Compound & System & Method & Remark & ΔE (stoichiometric to hydroxylated interface, O2 and H2 references, 0 K, uncorrected) [eV per OH added] \\
\hline
ferroelectric o-phase (Pca21) ZrO2 (001) layer between two grounded Mo (110) contacts & 8 cation planes thick, bcc Mo strained to fit the film, abrupt single-domain model, polarization counted from cubic fluorite, with 1/2 O added and 1/2 H added for each outermost cation at its top interface, polarized away from the top interface & RPBE on r2SCAN+rVV10 geometries & not checked against measurements; includes any change in the interface's reconstruction & -3.64 \\